Calculated properties

Si(100)-(2×1) with Cl-saturated dimers (1 Cl on each dimer Si), one impact of a neutral 5 eV H atom, incident along the normal, aimed at a point 0.1 Å from the highest Si atom, on a line that passes 0.75 Å from Cl 1.9 Å above the top and 0.10 Å from Si at the top, slab at 0 K, at the moment of the greatest force on the projectile
functional: PBEsol on r2SCAN geometries
remark: not checked against measurements; one trajectory, not a mean
PE vs. resting slab + distant projectile: 3.56 eV

rearranged form of amorphous SiO2 with F, one impact of a neutral 5 eV Cl atom, incident along the normal, on a line that passes 0.56 Å from F 1.4 Å below the top and 0.92 Å from Si 2.3 Å below the top, slab at 0 K, at the moment of the greatest force on the projectile
functional: RPBE on r2SCAN geometries
remark: not checked against measurements; one trajectory, not a mean; a learned potential made the glass
PE vs. resting slab + distant projectile: 2.38 eV